First-principles data

rVV10 run on monoclinic CuC4N2H4Cl2 (C2/m, No. 12), two-dimensional crystal, thickness of 2 layers finished: electron affinity (EA) = 5.2 eV
HLE16 run on KNaNbOF5 (P4/nmm), (100) surface, 11.9 Å film finished: electron affinity (EA) = 6.1 eV
hybrid DFT (HSE06) run on rhombohedral La2ZnPtO6(11-20) slab (R-3, No. 148), slab thickness = 5.7 Å finished: electron affinity (EA) = 4.3 eV
DFT (r2SCAN) run on tetragonal Rb2CuAuCl2Br4(100) slab (I4/mmm, No. 139), slab thickness = 3.7 Å finished: electron affinity (EA) = 5.2 eV
DFT-PBEsol run on ordered HfS0.5Se1.5, Te dopant on a Se site (TeSe) (site 1 of 3) in a sheet, 1 out of 18 finished: electron affinity (EA) = 5.1 eV
DFT-PBEsol run on Cd2OS (Cm), (010) surface, 9.7 Å film finished: electron affinity (EA) = 4.9 eV
DFT-PBEsol run on orthorhombic SrNi2ZnF8(010) slab (Cmmm, No. 65), slab thickness = 10.5 Å finished: electron affinity (EA) = 5.2 eV
DFT-PBEsol run on monoclinic ZrSi2O6(001) slab (C2/c, No. 15), slab thickness = 10.2 Å finished: electron affinity (EA) = 2.8 eV
HISS+SOC run on Pb4Se3Te (Imm2), (100) surface, 9.3 Å film finished: electron affinity (EA) = 4.3 eV
TASK run on orthorhombic SnTeS4 (Pmn21, No. 31), two-dimensional crystal, thickness of 2 layers finished: electron affinity (EA) = 4.8 eV
hybrid DFT (HSE06) run on orthorhombic BeCdSe2(100) slab (Pna21, No. 33), slab thickness = 16.8 Å finished: electron affinity (EA) = 3.5 eV
rev-vdW-DF2 run on monoclinic Hf2SnS4Se2 (Cm, No. 8), two-dimensional crystal, thickness of 2 layers (remark: doubtful) finished: electron affinity (EA) = 5.6 eV